First-principles data

## CsH2F3 (P212121)
HSE06 results
calculated electronic band gap: 9.26 eV

## rhombohedral C₁₂H₂₄INaO₆ (R3̄, rhombohedral)
HSE06 results
calculated electronic band gap: 5.72 eV

## orthorhombic Rb₂PdBr₂Cl₂ (Pmm2, orthorhombic)
HSE06 results
calculated electronic band gap: 2.85 eV

## orthorhombic Fr₃RuH₇ (Fmm2, orthorhombic)
HSE06 results
calculated electronic band gap: 3.40 eV

## monoclinic Na₃CoF₇ (Cm, monoclinic)
HSE06 results
calculated electronic band gap: 2.07 eV

## tetragonal La₈Rh₅Au (I4̄, tetragonal)
r²SCAN results
calculated electronic band gap: 0.00 eV

## monoclinic Ba₆PN₂F₃ (C2/m, monoclinic)
r2SCAN+rVV10 results
calculated electronic band gap: 1.24 eV

## rhombohedral Li₄Ce₃YSe₈ (R3̄m, rhombohedral)
HSE06 results
calculated electronic band gap: 2.37 eV